Computed values

We ran PBEsol on HSE06 geometries on a copper substitutional in c-Si (charge +1, spin 1, about C3v symmetry, nucleus: Si with 4 Si at 2.35 to 2.36 Å, 5.94 Å from the atom with the most spin, mean of 6 alike) (remark: the ground state is unsure; the isotropic part lacks core polarization) and found that its ²⁹Si isotropic hyperfine coupling constant is -5.80 MHz and its anisotropic ²⁹Si hyperfine constant b (A∥ = a + 2b) is -1.99 MHz.